DFT results

According to GFN1-xTB (tight binding), InGa2As3 (Imm2) has a Hill-averaged shear modulus GH of 24.58 GPa, a Young's modulus E in the Hill approximation of 64.94 GPa, a Poisson's ratio (Hill) of 0.321, a Vickers hardness HV from an empirical formula of 3.712 GPa, a speed of sound (longitudinal, polycrystalline) of 4.142 km/s and an aggregate shear-wave velocity VS of 2.127 km/s.
At the SevenNet-l3i5 (machine-learned potential) level, HfZr2N3 (P-3m1) shows a Hill-averaged shear modulus GH of 124.0 GPa, a Young's modulus E in the Hill approximation of 318.7 GPa, an elastic stiffness coefficient c11 of 413.2 GPa, an elastic stiffness coefficient c12 of 163.7 GPa, an elastic stiffness coefficient c13 of 177.4 GPa and an elastic stiffness coefficient c33 of 363.3 GPa.
At the SevenNet-0 (machine-learned potential) level, TaSbO5 (Amm2) shows a Hill-averaged shear modulus GH of 67.42 GPa, a Young's modulus E in the Hill approximation of 180.0 GPa and a frequency of the highest optical mode at Γ in the computed cell of 942.4 cm^-1.
At the PET-MAD-S 1.6 (machine-learned potential) level, PbGe5 (P21) shows a Hill-averaged shear modulus GH of 27.82 GPa, a Young's modulus E in the Hill approximation of 69.98 GPa, a Poisson's ratio (Hill) of 0.258, a speed of sound (longitudinal, polycrystalline) of 3.555 km/s, an aggregate shear-wave velocity VS of 2.031 km/s and a Debye temperature from elastic constants of 234.9 K.
At the SevenNet-l3i5 (machine-learned potential) level, TiMo2SiC4 (P3m1) (P3m1 order with 30% unlike pairs) shows a Hill-averaged shear modulus GH of 28.37 GPa, a Young's modulus E in the Hill approximation of 81.05 GPa, an elastic stiffness coefficient c11 of 254.0 GPa, an elastic stiffness coefficient c12 of 155.1 GPa, an elastic stiffness coefficient c13 of 152.2 GPa and an elastic stiffness coefficient c33 of 270.1 GPa.
At the PET-OMat-S (machine-learned potential) level, Co (Fm-3m) shows a Hill-averaged shear modulus GH of 97.52 GPa, a Young's modulus E in the Hill approximation of 245.3 GPa, a frequency of the highest optical mode at Γ in the computed cell of 239.6 cm^-1, a Poisson's ratio (Hill) of 0.258, a speed of sound (longitudinal, polycrystalline) of 5.760 km/s and an aggregate shear-wave velocity VS of 3.291 km/s. Experimentally, it has a Young's modulus of 199.7 GPa (β (fcc), 298 K) and a Poisson's ratio of 0.337 (β (fcc), 298 K). Experimentally, Co (P63/mmc) has a shear modulus of 76.532 GPa and a transverse speed of sound of 3000 m/s. Experimentally, Co (hcp, P63/mmc) has a longitudinal speed of sound of 5730 m/s (293 K).
At the PBE+D3 level, In2Ga3PAs4 (R3m) shows a Hill-averaged shear modulus GH of 33.78 GPa, a Young's modulus E in the Hill approximation of 85.38 GPa, an elastic stiffness coefficient c11 of 110.7 GPa, an elastic stiffness coefficient c12 of 38.06 GPa, an elastic stiffness coefficient c13 of 30.90 GPa and an elastic stiffness coefficient c33 of 121.0 GPa.
According to PET-MAD-S 1.6 (machine-learned potential), rock-salt LuS (Fm-3m) has a Hill-averaged shear modulus GH of 53.84 GPa, a Young's modulus E in the Hill approximation of 138.0 GPa, an elastic stiffness coefficient c11 of 266.0 GPa, an elastic stiffness coefficient c12 of 25.11 GPa, an elastic stiffness coefficient c44 of 29.24 GPa and a Poisson's ratio (Hill) of 0.282.
According to GFN1-xTB (tight binding), CoSi2 (I4/mmm) has a Hill-averaged shear modulus GH of 38.43 GPa, a Young's modulus E in the Hill approximation of 106.2 GPa, an energy relative to the fluorite phase of 305.1 meV per atom, a Poisson's ratio (Hill) of 0.381, a speed of sound (longitudinal, polycrystalline) of 6.382 km/s and an aggregate shear-wave velocity VS of 2.794 km/s. In experiments on CoSi2 (Fm-3m), the Young's modulus is 160 GPa.
According to Stillinger-Weber (force field), hexagonal ZnTe (P63mc) has a Hill-averaged shear modulus GH of 20.11 GPa, a Young's modulus E in the Hill approximation of 53.35 GPa, an elastic stiffness coefficient c11 of 79.43 GPa, an elastic stiffness coefficient c12 of 38.49 GPa, an elastic stiffness coefficient c13 of 35.94 GPa and an elastic stiffness coefficient c33 of 81.79 GPa. In the lab, ZnTe (F-43m) shows a shear modulus of 23.5 GPa. In the lab, ZnTe (zincblende, F-43m) shows a Young's modulus of 64 GPa (isotropic polycrystal average).
According to SevenNet-l3i5 (machine-learned potential), VCo2PdSi2 (P21/m) has a Hill-averaged shear modulus GH of 59.50 GPa, a Young's modulus E in the Hill approximation of 161.6 GPa, a Poisson's ratio (Hill) of 0.358, a speed of sound (longitudinal, polycrystalline) of 6.039 km/s, an aggregate shear-wave velocity VS of 2.838 km/s and a Debye temperature from elastic constants of 410.7 K.
At the MACE-MPA-0 (machine-learned potential) level, CeRhHg2In3 (P-4m2) shows a Hill-averaged shear modulus GH of 31.13 GPa, a Young's modulus E in the Hill approximation of 79.35 GPa, an elastic stiffness coefficient c11 of 99.52 GPa, an elastic stiffness coefficient c12 of 25.30 GPa, an elastic stiffness coefficient c13 of 47.63 GPa and an elastic stiffness coefficient c33 of 88.81 GPa.
At the PET-OMat-S (machine-learned potential) level, half-Heusler ScPdSb shows a Hill-averaged shear modulus GH of 49.34 GPa, a Young's modulus E in the Hill approximation of 127.4 GPa, an elastic stiffness coefficient c11 of 151.9 GPa, an elastic stiffness coefficient c12 of 76.85 GPa, an elastic stiffness coefficient c44 of 59.27 GPa and a Poisson's ratio (Hill) of 0.291.
According to PET-OMat-S (machine-learned potential), Li2InPTe (P4/mmm) has a Hill-averaged shear modulus GH of 15.69 GPa, a Young's modulus E in the Hill approximation of 41.57 GPa, an elastic stiffness coefficient c11 of 73.62 GPa, an elastic stiffness coefficient c12 of 66.23 GPa, an elastic stiffness coefficient c13 of 8.18 GPa and an elastic stiffness coefficient c33 of 63.14 GPa.
According to PET-OMat-S (machine-learned potential), In5Al2P5Sb2 (R3m) has a Hill-averaged shear modulus GH of 27.86 GPa, a Young's modulus E in the Hill approximation of 71.34 GPa, an elastic stiffness coefficient c11 of 94.05 GPa, an elastic stiffness coefficient c12 of 34.88 GPa, an elastic stiffness coefficient c13 of 30.09 GPa and an elastic stiffness coefficient c33 of 109.1 GPa.
At the MACE-MPA-0 (machine-learned potential) level, Hf2GeSiO8 (Cmmm) shows a Hill-averaged shear modulus GH of 115.6 GPa, a Young's modulus E in the Hill approximation of 293.4 GPa, a Poisson's ratio (Hill) of 0.269, a speed of sound (longitudinal, polycrystalline) of 6.943 km/s, an aggregate shear-wave velocity VS of 3.901 km/s and a Debye temperature from elastic constants of 587.0 K.
At the PBE+D3(BJ) level, Ga4Te2SeS (P3m1) shows a Hill-averaged shear modulus GH of 18.00 GPa, a Young's modulus E in the Hill approximation of 45.05 GPa, an elastic stiffness coefficient c11 of 81.95 GPa, an elastic stiffness coefficient c12 of 20.50 GPa and an elastic stiffness coefficient c13 of 12.43 GPa.
According to PET-OMat-S (machine-learned potential), Pb2GeSi (C2/m) has a Hill-averaged shear modulus GH of 4.20 GPa and a Young's modulus E in the Hill approximation of 12.01 GPa.
At the PET-OMat-S (machine-learned potential) level, Hf2Ti5N7 (C2/m) (C2/m order with 52% unlike pairs) shows a Hill-averaged shear modulus GH of 141.5 GPa, a Young's modulus E in the Hill approximation of 358.3 GPa, a Poisson's ratio (Hill) of 0.266, a speed of sound (longitudinal, polycrystalline) of 7.448 km/s, an aggregate shear-wave velocity VS of 4.205 km/s and a Debye temperature from elastic constants of 640.2 K.
At the PET-OMat-S (machine-learned potential) level, Fe3Mn5Pt8 (Amm2) (remark: not the ground state) shows a Hill-averaged shear modulus GH of 78.77 GPa and a Young's modulus E in the Hill approximation of 204.5 GPa.
At the GGA-PBEsol level, wurtzite InSb (remark: doubtful) shows a Hill-averaged shear modulus GH of 19.31 GPa, a Young's modulus E in the Hill approximation of 50.54 GPa, an elastic stiffness coefficient c11 of 71.16 GPa, an elastic stiffness coefficient c12 of 35.98 GPa, an elastic stiffness coefficient c13 of 23.69 GPa and an elastic stiffness coefficient c33 of 87.69 GPa. As measured, InSb (F-43m) has a shear modulus of 23 GPa (isotropic average). As measured, InSb (zincblende, F-43m) has a Young's modulus of 61.9 GPa (isotropic polycrystal average).
At the PET-OMat-S (machine-learned potential) level, RuCoNi2Al4 (Pmmm) shows a Hill-averaged shear modulus GH of 95.03 GPa and a Young's modulus E in the Hill approximation of 240.4 GPa.
At the PET-OMat-S (machine-learned potential) level, Fe2HfO4 (Fd-3m) shows a Hill-averaged shear modulus GH of 35.43 GPa, a Young's modulus E in the Hill approximation of 97.95 GPa, an elastic stiffness coefficient c11 of 174.3 GPa, an elastic stiffness coefficient c12 of 120.6 GPa and an elastic stiffness coefficient c44 of 42.68 GPa.
At the MACE-MPA-0 (machine-learned potential) level, Cu2CdZn2O5 (R3m) shows a Hill-averaged shear modulus GH of 24.49 GPa, a Young's modulus E in the Hill approximation of 68.50 GPa, an elastic stiffness coefficient c11 of 156.2 GPa, an elastic stiffness coefficient c12 of 92.44 GPa, an elastic stiffness coefficient c13 of 82.16 GPa and an elastic stiffness coefficient c33 of 189.8 GPa.